formula, system, theory, remark, result
pair of neutral Al and Mn atoms in vacuum, "lowest electronic state found, spin-unrestricted", scalar-relativistic MP2, "less sure, as one determinant describes the pair poorly; unlike r2SCAN's", net number of unpaired spins (1.1 Å apart) 0.00
pair of neutral Ga and Bi atoms in vacuum, "lowest electronic state found, spin-unrestricted", scalar-relativistic r2SCAN, -, net number of unpaired spins (1.8 Å apart) 0.00; net number of unpaired spins (2 Å apart) 0.00; net number of unpaired spins (2.2 Å apart) 2; net number of unpaired spins (2.4 Å apart) 2